{"formula": "amorphous SiO2 surface with an OH density of 4.1 nm⁻²", "case": "reaction O-[C6H12BO2]* + MoCl5 → O-MoCl4* + [C6H12BO2]Cl at a full inhibitor layer of pinacolborane (bound by HBpin + H* → BC6H12O2* + H2; 2.8 per nm²), lateral cell area: 1.45 nm²", "xc": "r2SCAN+rVV10", "remark": "one patch of a glass that a learned potential made; the reference layer relaxed to a lower form; the slab has a lower form", "reacting B-Cl distance at the transition state [Å]": 1.94, "reacting Mo-O distance at the transition state [Å]": 2.02, "reacting B-O distance at the transition state [Å]": 2.13, "reacting Mo-Cl distance at the transition state [Å]": 2.48}